trigonal SrCaPd2Ga2 (P-3m1)
functional: DFT (r2SCAN)
electric field gradient V_zz at Sr: -4.49 ×10²¹ V/m²
electric field gradient asymmetry η at the strontium nucleus: 0.00
Sr quadrupolar coupling magnitude: 33.1 MHz
maximum strontium nuclear quadrupole resonance (NQR) frequency: 5.52 MHz
electric field gradient V_zz at Ca: -0.89 ×10²¹ V/m²
electric field gradient asymmetry η at the calcium nucleus: 0.00

orthorhombic YAg3 (Pmmn)
functional: DFT (r2SCAN)
volume-specific absorption cross-section σ_abs/V of a small sphere in H₂O (400–700 nm): 29 μm²/μm³
volume-specific absorption cross-section σ_abs/V of a small sphere in H₂O (700–1350 nm): 5.5 μm²/μm³

monoclinic In2SbP (Cm)
functional: r²SCAN+rVV10
average electron effective mass: 0.04 m_e

monoclinic In3AsP2 (Cc)
functional: r²SCAN+rVV10
energy separation between the two highest valence bands: 0.00 eV

monoclinic MnIn(BF4)F2 (C2)
functional: r²SCAN+U
ΔH_f: -2.69 eV/atom

triclinic C12H12F4O8Zn (P-1)
functional: r²SCAN+rVV10
bulk modulus B_0: 17 GPa

hexagonal Mg3CoAl3Ge2 (P-62m)
functional: DFT (r2SCAN)
mean ε2 over 800–2500 nm (interband only, no Drude term): 11

cubic Rb2SF6 (Fm-3m)
functional: r²SCAN shifted to the HSE06 gap
direct-transition absorption onset at α = 10 × 10⁴ cm⁻¹: 5.23 eV
absorption coefficient at 589 nm from direct transitions: 0.00 per μm
ideal PCE at 0.5 μm absorber thickness (direct transitions only): 0.0 %